P63/mmc Ti(0001) on P63/mmc Hf2S(0001) by r2SCAN+rVV10 → work of separation 4.05 J/m², shortest distance across 2.78 Å, contact potential 0.207 eV
NdMnAsO (P4/nmm) by r2SCAN → formation energy -2.13 eV/atom
Fm3̄m aluminum(100)/Cmcm titanium disilicide (010) by r2SCAN+rVV10 → work of separation 2.79 J/m², shortest distance across 2.65 Å, contact potential 0.569 eV
Fm3̄m lead fluoride (111)/R3̄ barium hexafluorostannate (112̄0) heterointerface by r2SCAN+rVV10 with HSE06 band edges → valence offset (film less substrate) 3.34 eV, conduction offset (film less substrate) 1.01 eV
Pbcn magnesium niobate (100)/Pca2₁ hafnium oxide (210) by r2SCAN+rVV10 → work of separation 2.21 J/m², shortest distance across 1.95 Å, interface dipole -1.55 eV
R3̄m cesium dichloroiodide (011̄2)/Amm2 barium titanate (010) by r2SCAN+rVV10 → work of separation 0.509 J/m², shortest distance across 2.04 Å, interface dipole 0.110 eV
gallium(010) on yttrium orthovanadate (100) (zircon type) by r2SCAN+rVV10 with HSE06 band edges → electron barrier 0.335 eV
Hg0.4375Zn0.4375Cd0.125Te/Hg0.375Cd0.625S0.3125Te0.6875 on CdTe(110) by HSE06+SOC → electron barrier from the first layer into the second -0.329 eV, hole barrier from the first layer into the second 0.178 eV, calculated first layer's gap 0.498 eV, calculated second layer's gap 0.347 eV
Fm3̄m potassium fluoride (100)/Pnma barium iodide (100) by r2SCAN+rVV10 → work of separation 0.133 J/m², shortest distance across 3.30 Å, interface dipole -0.766 eV
C2/m Ni₃Sn₄(100)/P3̄m1 CaZn₂As₂(101̄1) by r2SCAN+rVV10 (remark: this method failed a lab check: work of separation) → work of separation 1.48 J/m²
Pnma LaLuO3(100) on Pnma LaInO3(100) by r2SCAN+rVV10 → work of separation 2.84 J/m², shortest distance across 2.17 Å, interface dipole -0.408 eV
Pm3̄m strontium titanate (100)/Pnma antimony selenide (100) by r2SCAN+rVV10 → work of separation 0.394 J/m², shortest distance across 2.68 Å, interface dipole 0.269 eV
Al0.1875Ga0.8125As/AlP on GaAs(001) by HSE06+SOC → electron barrier from the first layer into the second -0.465 eV, hole barrier from the first layer into the second 0.817 eV, calculated first layer's gap 1.53 eV, calculated second layer's gap 1.89 eV
Pnma calcium manganite (010)/Fd3̄m silicon(100) heterointerface by r2SCAN+rVV10 with HSE06 band edges → valence offset (film less substrate) -1.74 eV, conduction offset (film less substrate) -0.942 eV
Y₂IrTaO₇ (Imma, orthorhombic) by r2SCAN → volume 12.3 Å³/atom
Fm3̄m strontium selenide (100)/P3̄m1 hafnium disulfide (0001) by r2SCAN+rVV10 → work of separation 0.334 J/m², shortest distance across 3.45 Å, interface dipole -0.515 eV